Calculations on the (111) surface of WFe3 (space group Pm-3m) (6.2 Å film) with PBEsol yield a density of states within about 0.2 eV of the Fermi energy of 1.285 states/eV per atom, a near-E_F spin polarization of -4.29 % and a maximum spin magnetic moment on a single atom of 1.540 Bohr magnetons.

Calculations on a two-dimensional structure of In2S2Se (space group R-3m, #166) (2 layers) with PBEsol (remark: doubtful: the cells may differ in a second way, such as a distortion that only some of them made, so their differences needn't come from the stated change) yield a calculated band-gap energy of 0.91 eV.

Calculations on In2Ga2TeS3 (space group Fmm2, #42) with MS1 (remark: doubtful: the cell and its end members may not have kept one structure) yield an alloy formation enthalpy from the I4/mcm parent compounds InGaTe2 and InGaS2 of 18.33 meV/atom.

Calculations on Cs3TlCd2Ti2O8 (space group P-4, #81) with HSE06 yield a formation energy from the elements of -2.02 eV atom⁻¹.

With r2SCAN, we obtain for Y2O (space group Fddd, #70) a density of states within about 0.4 eV of the Fermi energy of 0.592 states/eV per atom.

With r2SCAN, we obtain for a neutral Ag-on-Al antisite defect (next to 8 Al and 4 Ti) in TiAgCuAl9 (space group P4mm, #99) (24-atom cell) an average outward displacement of the defect's nearest neighbors of -0.011 angstrom and a maximum host-atom displacement of 0.038 angstrom.

With r2SCAN, we obtain for a (001)-oriented surface of monoclinic NiCo2Se4 (space group C2/m, #12) (15.8 Å film) a surface energy of 1.28 J/m².

With r2SCAN+D3(BJ)-ATM, we obtain for Li substituting for Pd in CaPd4Sn2 (space group I4/mcm) (1 in 16) (remark: doubtful: it includes the strain energy of another functional's geometry) a ΔE_sub of 0.02 eV.

Calculations on substitutional Re on the Zn site in zinc telluride (ZnTe) (space group P6422, #181) (1 in 12) with r2SCAN+rVV10 yield a total magnetization of the cell of 1 Bohr magnetons and a maximum spin magnetic moment on a single atom of 0.792 Bohr magnetons.

With r2SCAN, we obtain for neutral interstitial Ta in Ta2AlC (space group R3m, #160) (28-atom cell) (remark: doubtful: the cell, or its vacuum, may be too small for this result) a maximum host-atom displacement of 1.684 angstrom.

With PBEsol, we obtain for cubic cesium sodium lanthanum bromide a formation energy from the elements of -1.98 eV atom⁻¹.

Calculations on SrCaNiZn (space group R3m, #160) with MS0 (remark: doubtful) yield an average electron speed at the Fermi level of 4.392 10⁵ m/s.

Calculations on a (100)-oriented film of IrCuZnGa (about 10 Å thick, with Li for the outermost Cu) with PBEsol (remark: doubtful) yield a density of states within about 0.2 eV of the Fermi energy of 0.372 states/eV per atom.

Calculations on neutral interstitial Mg in Mg2SeTe (space group R-3m, #166) (52-atom cell) with AM05 yield a maximum spin magnetic moment on a single atom of 0.000 Bohr magnetons.

Calculations on a neutral vacant Hf site (site 2 of 2) in YSc2Hf3N6 (space group C2/m, #12) (36-atom cell) with r2SCAN+SOC yield a density of states within about 0.4 eV of the Fermi energy of 0.188 states/eV per atom.

Calculations on a (110)-oriented film of MnAu8Cu2 (about 8 Å thick (on the ordered crystal's own axes), with Hg for the outermost Au) with PBEsol yield a mean NN distance of 2.661 angstrom, a height difference Δz between the highest and lowest atoms of 7.548 angstrom and a substituent–host NN distance in the slab of 2.804 angstrom.